{"compound": "InAs (F-43m) with Sb on 6.25% of the As sites (1.1×10²¹ cm⁻³)", "system": "periodic array of neutral dopants, at the undoped r2SCAN+rVV10 lattice, no spin-orbit coupling", "method": "HSE06 on r2SCAN geometries", "remark": "not checked against measurements", "VBM energy of the doped crystal relative to the pristine VBM, after alignment at the host cores [eV]": 0.064, "fraction of spectral weight preserved at the valence band edge [%]": 97, "fraction of the valence band edge state on antimony [%]": 10, "energy shift of the bottom of the conduction band on doping, with the cores of the host atoms lined up [eV]": 0.097, "spectral weight retained by the conduction band edge [%]": 98, "projection of the CBM state onto Sb [%]": 2.8}